First-principles data

- bond cleavage in SiH$_2$I$_2$* forming SiH$_2$I* + I* on Si-terminated tetragonal MoSi$_2$(112) after preadsorption of 5.6 I atoms nm⁻², lateral cell area: 1.24 nm²: harmonic transition-state theory on rev-vdW-DF2 (remark: this method missed its lab check on clean surfaces' barriers; the surface itself rearranges; the layer rearranges into a higher form than its reference, and a lower one may exist; an adsorbed state may be short-lived; the barrier may be far too high, as the path may not begin at the reactant's lowest pose; the search may have missed a lower arrangement of the layer) log10 of the backward rate constant in site⁻¹ s⁻¹ at 300 °C and unit coverages 6.1
- surface step cyclo-CH$_2$CH$_2$CH$_2$CH$_2$CH$_2$CH$_2$CH$_2$CH$_2$* → cyclo-CH$_2$CH$_2$CH$_2$CH$_2$CH$_2$CH$_2$CH$_2$CH* + H* on θ-CuAl$_2$(101) (Al/Cu termination): harmonic transition-state theory on RPBE//rev-vdW-DF2 log10 of the backward rate constant in site⁻¹ s⁻¹ at 300 °C and unit coverages 0.8, reactive sticking coefficient at 300 °C (log10) -21.9
- AlH(CH$_3$)$_2$* ⟶ AlH(CH$_3$)* + CH$_3$* on Al/Co-terminated CoAl(110) with an Cl areal density of 6.6 atoms per nm², lateral cell area: 0.91 nm²: harmonic transition-state theory on RPBE//rev-vdW-DF2 (remark: a bond is so stretched that an adsorbate may be little more than its pieces; an adsorbed state may be short-lived; the barrier may be too high, as the path starts above the reactants' lowest state; further bonds break past the saddle) log10 of the backward rate constant in site⁻¹ s⁻¹ at 300 °C and unit coverages 6.6
- reaction Si3H8* → SiH3SiH2* + SiH3* on Ni-terminated δ-Ni2Si(100) (axes b < a < c) precovered with 5.7 CO per nm², lateral cell area: 1.05 nm²: harmonic transition-state theory on RPBE//rev-vdW-DF2 (remark: the layer rearranges into a higher form than its reference, and a lower one may exist; the barrier may be too high, as the path starts above the reactants' lowest state) log10 of the backward rate constant in site⁻¹ s⁻¹ at 300 °C and unit coverages -6.0